| Crystal | Space group | System | Method | Remark | Surface energy [J/m2] |
|---|---|---|---|---|---|
| (010) PtSiZr surface | No. 62 | 3.9-Å-thick slab | SCAN | doubtful: it includes the strain energy of another functional's geometry | 2.34 |
| (11-20) MoNaO2 surface | No. 166 | 8.5-Å-thick slab | LDA | doubtful: it includes the strain energy of another functional's geometry | 1.64 |
| (110) NaCl-type INa surface | - | 11.3-Å-thick slab | PBE+D3(BJ) | doubtful: it includes the strain energy of another functional's geometry | 0.34 |
| (110) CaISbSr surface | No. 123 | 16.5-Å-thick slab | PBE+D4 | - | 0.37 |
| (001) rutile GeO2 surface | - | 5.8-Å-thick slab | SevenNet-l3i5 (machine-learned potential) | - | 0.92 |
| (11-20) CdO4Zn3 surface | No. 156 | 6.6-Å-thick slab | r2SCAN | doubtful: it includes the strain energy of another functional's geometry | 0.96 |
| Pd2SiGe | Pmc21 | (010) surface, 12.3 Å film | PBEsol | - | 1.77 |
| (001) KMnS2 surface | No. 15 | 7.3-Å-thick slab | PET-OMat-S (machine-learned potential) | - | 0.52 |